Calculated properties

Mn_W in W(110) (site depth 4.4 Å)
functional: r2SCAN+rVV10 on rescaled rev-vdW-DF2 geometries
remark: the same calculation in rev-vdW-DF2 missed its lab check on pure metals
E$_{f}$(Mn_W) referenced to a free Mn atom and solid W: -2.87 eV

C_Ru in Ru(10-10) (site depth 3.0 Å), C displaced from the lattice site after relaxation
functional: BEEF-vdW on rescaled rev-vdW-DF2 geometries
remark: the same calculation in rev-vdW-DF2 missed its lab check on pure metals
formation energy of substitutional C at the Ru site with respect to CH$_{4}$(g) − 2 H$_{2}$(g) and Ru(s): 4.41 eV
energy change on moving the impurity to this site from an equivalent site 4.6 Å below the surface: -0.15 eV

Cl in place of one Si atom 0.3 Å below the Ni/Si-terminated NiSi(111) surface, axes b < a < c, Cl relaxes off the site
functional: r2SCAN+rVV10 on rescaled rev-vdW-DF2 geometries
remark: the same calculation in rev-vdW-DF2 missed its lab check on pure metals
formation energy of substitutional Cl on the Si site relative to HCl(g) − 1/2 H$_{2}$(g) and Si(s): -0.03 eV
energy change on moving the impurity to this site from an equivalent site 4.9 Å below the surface: -3.22 eV

Sn in place of one Ni atom in the top plane of the Ni-terminated δ-Ni2Si(100) surface, axes b < a < c
functional: RPBE on rescaled rev-vdW-DF2 geometries
remark: the same calculation in rev-vdW-DF2 missed its lab check on pure metals; the clean slab may be magnetic
substitution energy (Sn taken from solid α-Sn, Ni returned to ferromagnetic solid Ni): -0.42 eV

Si-terminated NiSi$_{2}$(111) with one Si atom in the surface plane replaced by Hf
functional: BEEF-vdW on rescaled rev-vdW-DF2 geometries
remark: the same calculation in rev-vdW-DF2 missed its lab check on pure metals
substitutional energy of Hf at the Si site (μ_Hf and μ_Si from the pure solids): 0.55 eV
energy change on moving the impurity to this site from an equivalent site 4.6 Å below the surface: 0.46 eV

Cu in place of one Si atom in the top plane of the Mo/Si-terminated tetragonal MoSi2(110) surface
functional: rev-vdW-DF2
remark: this method missed its lab check on pure metals
substitutional energy of Cu at the Si site (μ_Cu and μ_Si from the pure solids): 0.48 eV

one Pt-for-Si substitution 0.4 Å deep in TaSi$_{2}$(10-12) with Si termination
functional: RPBE on rescaled rev-vdW-DF2 geometries
remark: the same calculation in rev-vdW-DF2 missed its lab check on pure metals
substitutional energy of Pt at the Si site (μ_Pt and μ_Si from the pure solids): 0.22 eV
energy change on moving the impurity to this site from an equivalent site 4.2 Å below the surface: -0.64 eV

Nb_Ir in Ir(111) (site depth 4.4 Å)
functional: rev-vdW-DF2
remark: this method missed its lab check on pure metals
substitutional energy of Nb at the Ir site (μ_Nb and μ_Ir from the pure solids): -2.07 eV

substitutional Ag on the Ru site in amorphous Ru$_{80}$P$_{20}$, averaged over sites
functional: PBEsol on r2SCAN geometries
remark: not checked against measurements; a learned potential made the glass
substitution energy relative to bulk Ag and bulk Ru: 1.15 eV

Ti-substituted C54-TiSi$_{2}$(111) (Si-terminated, one Si → Ti, site depth 0.6 Å), axes chosen so that a < b < c
functional: BEEF-vdW on rescaled rev-vdW-DF2 geometries
remark: the same calculation in rev-vdW-DF2 missed its lab check on pure metals; the clean surface is partly reconstructed
substitutional energy of Ti at the Si site (μ_Ti and μ_Si from the pure solids): 1.29 eV
energy change on moving the impurity to this site from an equivalent site 4.4 Å below the surface: 0.49 eV

one Cu-for-Sc substitution 2.6 Å deep in ScSi(010) with Sc termination, axes c < a < b
functional: BEEF-vdW on rescaled rev-vdW-DF2 geometries
remark: the same calculation in rev-vdW-DF2 missed its lab check on pure metals
substitutional energy of Cu at the Sc site (μ_Cu and μ_Sc from the pure solids): 2.57 eV

Mo(111) with one top-layer Mo atom replaced by Al
functional: BEEF-vdW on rescaled rev-vdW-DF2 geometries
remark: the same calculation in rev-vdW-DF2 missed its lab check on pure metals
substitutional energy of Al at the Mo site (μ_Al and μ_Mo from the pure solids): -1.22 eV
energy change on moving the impurity to this site from an equivalent site 5.2 Å below the surface: -1.09 eV

I substituting for one Ta atom at a depth of 4.0 Å in Al-terminated Al$_{3}$Ta(110), I displaced from the lattice site after relaxation
functional: RPBE on rescaled rev-vdW-DF2 geometries
remark: the same calculation in rev-vdW-DF2 missed its lab check on pure metals; a host atom moved far off its site
formation energy of substitutional I on the Ta site relative to HI(g) − 1/2 H$_{2}$(g) and Ta(s): 4.87 eV

Ni substituting for one Ti atom at a depth of 4.0 Å in Al-terminated Al$_{3}$Ti(110)
functional: BEEF-vdW on rescaled rev-vdW-DF2 geometries
remark: the same calculation in rev-vdW-DF2 missed its lab check on pure metals
energy change on replacing one Ti with Ni (solid Ti and ferromagnetic solid Ni reservoirs): 0.78 eV

Sb in place of one Si atom in the top plane of the Ru/Si-terminated CsCl-type RuSi(110) surface, Sb displaced from the lattice site after relaxation
functional: RPBE on rescaled rev-vdW-DF2 geometries
remark: the same calculation in rev-vdW-DF2 missed its lab check on pure metals
formation energy of substitutional Sb at the Si site relative to SbH$_{3}$(g) − 3/2 H$_{2}$(g) and Si(s): -1.28 eV
energy change on moving the impurity to this site from an equivalent site 4.2 Å below the surface: -2.81 eV

substitutional Ti at the Al site 2.2 Å below the Al/Rh-terminated RhAl(110) surface
functional: RPBE on rescaled rev-vdW-DF2 geometries
remark: the same calculation in rev-vdW-DF2 missed its lab check on pure metals
substitutional energy of Ti at the Al site (μ_Ti and μ_Al from the pure solids): 0.16 eV
energy change on moving the impurity to this site from an equivalent site 4.3 Å below the surface: -0.21 eV

substitutional I at the Ti site 1.3 Å below the Al-terminated γ-TiAl(110) surface, (hkl) based on the 4-atom cell, I displaced from the site after relaxation
functional: RPBE on rescaled rev-vdW-DF2 geometries
remark: the same calculation in rev-vdW-DF2 missed its lab check on pure metals; metastable, as the impurity lies lower away from the site
formation energy of substitutional I on the Ti site relative to HI(g) − 1/2 H$_{2}$(g) and Ti(s): 1.12 eV
energy change on moving the impurity to this site from an equivalent site 4.2 Å below the surface: -2.21 eV

substitutional Na on the Ta site in amorphous Ta$_{75}$Si$_{25}$, averaged over sites
functional: RPBE on r2SCAN geometries
remark: not checked against measurements; a learned potential made the glass
substitution energy relative to bulk Na and bulk Ta: 3.09 eV

Ga substituting for one Pt atom at a depth of 4.0 Å in Si-terminated PtSi(011), axis convention b < a < c
functional: BEEF-vdW on rescaled rev-vdW-DF2 geometries
remark: the same calculation in rev-vdW-DF2 missed its lab check on pure metals
formation energy of substitutional Ga at the Pt site relative to GaH$_{3}$(g) − 3/2 H$_{2}$(g) and Pt(s): 1.15 eV

N substituting for one Ir atom at a depth of 0.8 Å in Si-terminated IrSi(011), shortest axis b, longest axis c, nitrogen relaxes out of the lattice site
functional: r2SCAN+rVV10 on rescaled rev-vdW-DF2 geometries
remark: the same calculation in rev-vdW-DF2 missed its lab check on pure metals; run without spin, though it may be magnetic
formation energy of substitutional N at the Ir site relative to NH$_{3}$(g) − 3/2 H$_{2}$(g) and Ir(s): 2.70 eV

Ni in place of one Pt atom 2.3 Å below the Pt(111) surface
functional: BEEF-vdW on rescaled rev-vdW-DF2 geometries
remark: the same calculation in rev-vdW-DF2 missed its lab check on pure metals; magnetic, but relaxed without spin
energy change on replacing one Pt with Ni (solid Pt and ferromagnetic solid Ni reservoirs): -0.20 eV

P substituting for one Co atom at a depth of 0.7 Å in Si-terminated CoSi$_{2}$(111)
functional: r2SCAN+rVV10 on rescaled rev-vdW-DF2 geometries
remark: the same calculation in rev-vdW-DF2 missed its lab check on pure metals; the thin clean slab is slightly more stable with its upper planes slid
P-for-Co substitutional energy with μ(P) = E(PH$_{3}$, gas) − (3/2)E(H$_{2}$, gas) and μ(Co) = E(FM bulk Co) per atom: 0.44 eV
energy change on moving the impurity to this site from an equivalent site 3.8 Å below the surface: -0.76 eV

As in place of one Si atom 4.4 Å below the Co/Si-terminated CoSi(100) surface
functional: rev-vdW-DF2
remark: this method missed its lab check on pure metals; the clean slab may be magnetic
formation energy of substitutional As at the Si site relative to AsH$_{3}$(g) − 3/2 H$_{2}$(g) and Si(s): 0.58 eV

N in place of one Ti atom in the top plane of the Ti(0001) surface, N relaxes off the site
functional: RPBE on rescaled rev-vdW-DF2 geometries
remark: the same calculation in rev-vdW-DF2 missed its lab check on pure metals; magnetic, but relaxed without spin
formation energy of substitutional N at the Ti site relative to NH$_{3}$(g) − 3/2 H$_{2}$(g) and Ti(s): -1.28 eV
energy change on moving the impurity to this site from an equivalent site 4.5 Å below the surface: -1.22 eV

N in place of one Ta atom 0.9 Å below the N-terminated ε-TaN(10-11) surface, N displaced from the lattice site after relaxation
functional: RPBE on rescaled rev-vdW-DF2 geometries
remark: the same calculation in rev-vdW-DF2 missed its lab check on pure metals; metastable, as a structure with a displaced host atom lies over 1 eV lower
formation energy of substitutional N at the Ta site relative to NH$_{3}$(g) − 3/2 H$_{2}$(g) and Ta(s): 3.94 eV
energy change on moving the impurity to this site from an equivalent site 3.3 Å below the surface: -1.89 eV

Ni_Cu in Cu(110) (site depth 1.2 Å)
functional: r2SCAN+rVV10 on rescaled rev-vdW-DF2 geometries
remark: the same calculation in rev-vdW-DF2 missed its lab check on pure metals
energy change on replacing one Cu with Ni (solid Cu and ferromagnetic solid Ni reservoirs): 0.10 eV
energy change on moving the impurity to this site from an equivalent site 3.7 Å below the surface: 0.09 eV

Ag_Rh in Rh(100) (site depth 1.8 Å)
functional: rev-vdW-DF2
remark: this method missed its lab check on pure metals
substitutional energy of Ag at the Rh site (μ_Ag and μ_Rh from the pure solids): 1.21 eV
energy change on moving the impurity to this site from an equivalent site 3.7 Å below the surface: 0.13 eV

Sb substituting for one Ru atom at a depth of 1.3 Å in Al-terminated RuAl(100)
functional: BEEF-vdW on rescaled rev-vdW-DF2 geometries
remark: the same calculation in rev-vdW-DF2 missed its lab check on pure metals; metastable, as the impurity lies over 1 eV lower away from the site
formation energy of substitutional Sb at the Ru site relative to SbH$_{3}$(g) − 3/2 H$_{2}$(g) and Ru(s): 1.56 eV
energy change on moving the impurity to this site from an equivalent site 4.3 Å below the surface: 1.23 eV

Nb(110) with one top-layer Nb atom replaced by Ru
functional: rev-vdW-DF2
remark: this method missed its lab check on pure metals
substitutional energy of Ru at the Nb site (μ_Ru and μ_Nb from the pure solids): -0.65 eV
energy change on moving the impurity to this site from an equivalent site 4.6 Å below the surface: 0.41 eV

Cl in place of one Ni atom 0.2 Å below the Al/Ni-terminated NiAl(110) surface, Cl relaxes off the site
functional: rev-vdW-DF2
remark: this method missed its lab check on pure metals
substitution energy with Cl referenced to HCl(g) − ½ H$_{2}$(g) and Ni to ferromagnetic bulk Ni: -0.37 eV
energy change on moving the impurity to this site from an equivalent site 4.2 Å below the surface: -4.37 eV

I in place of one N atom in the top plane of the TiN(100) surface, I displaced from the lattice site after relaxation
functional: BEEF-vdW on rescaled rev-vdW-DF2 geometries
remark: the same calculation in rev-vdW-DF2 missed its lab check on pure metals; run without spin, though it may be magnetic
substitution energy (I taken from gaseous HI minus ½ H2, N returned to gaseous NH3 minus 3/2 H2): -0.59 eV

Hf in place of one Mo atom 2.4 Å below the Si-terminated Mo3Si(110) surface
functional: BEEF-vdW on rescaled rev-vdW-DF2 geometries
remark: the same calculation in rev-vdW-DF2 missed its lab check on pure metals
substitutional energy of Hf at the Mo site (μ_Hf and μ_Mo from the pure solids): 0.12 eV
energy change on moving the impurity to this site from an equivalent site 4.1 Å below the surface: 0.20 eV